DFT results

| Crystal | System | Functional | Remark | Energy of the pre-reaction complex relative to the gas-phase molecule and the bare glass [eV] |
|---|---|---|---|---|
| H-containing amorphous SiBCN (8 at.% H, simulated as Si28B24N54C8H10) | reaction Si-N + H2O → Si-OH + H-N of one molecule with one Si-N bond, one representative bond of length 1.74 Å between the attacked Si (bound to 4 N) and the departing N (bound to 1 B and 2 Si, at 116° and 121° to the bond) | PBE0-D3(BJ) on r2SCAN+rVV10 geometries | not checked against measurements; the glass is a bond-switching model; other bonds change too; this glass's gap and easiest reactions may be those of defects | 0.07 |